DFT results

Calculations on polar orthorhombic (Pca21) Hf0.5Zr0.5O2 with Sr on 3.12% of the cation sites and W on 3.12% of the cation sites (no applied stress, one SQS realization with cell contents Hf15Zr15SrWO64) with r2SCAN+rVV10 yield an ECN(W) of 6.2, a d_mean(W), bond length of 1.969 Å, an ECN(O) of 3.3 and a d_mean(O), bond length of 2.129 Å.